## Hf3Te4 (space group P63/m)
r2SCAN+rVV10 results
states at Fermi level with spin-orbit coupling: 0.34 per eV per atom

## strontium scandate (SrSc2O4) (space group C2/c, #15)
r2SCAN+SOC results
valence spin splitting: 0.00 meV
valence spin splitting coefficient α: 0.00 eV Å
conduction spin splitting: 0.00 meV
conduction spin splitting coefficient α: 0.00 eV Å

## Mg3Pd7P4 (space group C2/m)
r2SCAN results
electrons per atom (filled shells, Pd 4d): 9.2
band centre from the Fermi level (filled shells, Pd 4d): -3.80 eV
electrons per atom (filled shells, P 3p): 3.9
band centre from the Fermi level (filled shells, P 3p): -4.65 eV

## Cu2CdGeTe2Se2 (space group Fmm2)
r2SCAN+rVV10 results
wavelength (dip in reflectance): 620 nm
reflectance (dip in reflectance): 26 %

## Co3Mn (space group Immm, #71)
r2SCAN results
electrons per atom (filled shells, Mn 3d): 5.8
band centre from the Fermi level (filled shells, Mn 3d): -2.36 eV
electrons per atom (filled shells, Co 3d): 7.7
band centre from the Fermi level (filled shells, Co 3d): -2.99 eV

## Au2BaGaGe (space group P4/nmm, #129)
r2SCAN results
permittivity at 633 nm (ε1): -4.4
permittivity at 633 nm (ε2): 19

## CuLiO (space group I4/mmm, #139)
r2SCAN results
elastic constant (C11): 142 GPa
elastic constant (C12): 86.5 GPa
elastic constant (C13): 44.1 GPa
elastic constant (C33): 109 GPa
elastic constant (C44): 25.3 GPa
elastic constant (C66): 70.4 GPa

## Bi3LaS6 (space group P21/m, #11)
r2SCAN+rVV10 results
mean Bader charge (La): 1.92 e
mean Bader charge (Bi): 1.38 e
mean Bader charge (S): -1.01 e

## NbNiPZr (space group P21/m, #11)
r2SCAN results
interband ε2 (0.5 eV): 46
interband ε2 (0.75 eV): 33
interband ε2 (1 eV): 27
interband ε2 (1.25 eV): 21
interband ε2 (1.5 eV): 21
interband ε2 (2 eV): 17

## NaTl2IrF6 (space group Fm-3m)
r2SCAN shifted to the HSE06 gap+SOC results
refractive index at long wavelengths: 1.79
electronic permittivity: 3.19
refractive index at 589 nm: 1.82
Abbe number: 37
onset of direct absorption at 1 per μm: 3.96 eV
calculated onset above band gap: 0.82 eV

## strontium thioaluminate (SrAl2S4) (space group Cccm, #66)
HSE06 results
calculated band gap: 5.00 eV

## AcClH2O2 (space group Pnma, #62)
r2SCAN results
energy above hull: 0.0 meV/atom
cohesive energy: 4.87 eV/atom
density: 5.66 g/cm³
formation energy with spin-orbit coupling: -2.337 eV/atom